DFT results

CaMoO3 (Imma) / r2SCAN+rVV10 / formation energy: -2.65 eV/atom [experimental value: CaMoO3 (Pnma): formation enthalpy = -296 kcal/mol (298 K)]
Sc₂SrO₂ (P4/mmm) / r²SCAN / formation energy: -2.48 eV/atom
GaGe₂As (Pmn2₁) / r²SCAN / formation energy: -0.19 eV/atom
Ga₂TaGe₂ (Pmma) / r²SCAN / formation energy: -0.11 eV/atom